RPBE//rev-vdW-DF2 run on NH3* → NH2* + H* on Ru(0001) precovered with 9.8 CH/nm², 1.02 nm² cell (remark: the barrier may be too high, as the path starts above the reactants' lowest state) finished: activation energy from the adsorbed reactant = 1.35 eV, reverse barrier height, Eb,rev, from products at infinite separation on the surface = 1.33 eV, transition-state energy relative to that on the clean surface, both referenced to the gas phase = 0.24 eV
B3LYP-D4/C-PCM run on second transition state in the aqueous cleavage of the Si-F bond of Si(OH)2F-F by OH⁻, 3 further explicit waters, etchant at 1 mol/L, associative path; at this point: Si-F breaks finished: distance between the central Si and the leaving F = 2.188 angstrom, absolute value of the imaginary frequency = 178 cm^-1